Simulation summary

* transition state for hydrolysis of the Zr-O bond of the Zr(OH)3-OZr(OH)3 cluster model of ZrO2 in water, no further explicit waters, etchant at 1 mol/L, hydrolysis; at this point: Zr-O breaks: ωB97M-V/SMD//B3LYP-D4 Zr–O(leaving group) Wiberg bond index 0.09, intrinsic atomic orbital partial charge on the central zirconium atom 1.81 e, charge of the departing O atom in the intrinsic atomic orbital basis -0.81 e